Simulation summary

optB88-vdW//rev-vdW-DF2 run on I atom adsorbed on Ru(0001) precovered with 1.9 methylcyclopentadienyl (MeCp) groups per nm², supercell area of 1.59 nm² (remark: the same calculation in rev-vdW-DF2 missed its lab check on clean surfaces; the clean surface's cell may differ in width) finished: ΔΔE_ads vs. clean surface (positive = weaker binding) = 0.01 eV
r2SCAN+rVV10//rev-vdW-DF2 run on AlH3(N(CH3)3) adsorbed on Mo(110) precovered with 2.9 (CH3)3CN per nm², supercell area of 1.75 nm² (remark: the same calculation in rev-vdW-DF2 missed its lab check on clean surfaces; it may split as it lands; an adsorbed state may be short-lived; the clean surface's cell may differ in width) finished: ΔΔE_ads vs. clean surface (positive = weaker binding) = 0.87 eV
RPBE//rev-vdW-DF2 run on (CH3)2NNH2 adsorbed on Ir(111) precovered with 1.9 (EtCp) per nm², 1.61 nm² cell (remark: the same calculation in rev-vdW-DF2 missed its lab check on clean surfaces; the clean surface's cell may differ in width) finished: ΔΔE_ads vs. clean surface (positive = weaker binding) = 0.42 eV
RPBE//rev-vdW-DF2 run on CH₃ adsorbed on the MeCp-precovered Rh(211) surface (1.7 MeCp/nm²), supercell area of 1.78 nm² (remark: the same calculation in rev-vdW-DF2 missed its lab check on clean surfaces; the layer has a lower arrangement that the search missed; the clean surface's cell may differ in width) finished: ΔΔE_ads vs. clean surface (positive = weaker binding) = -0.12 eV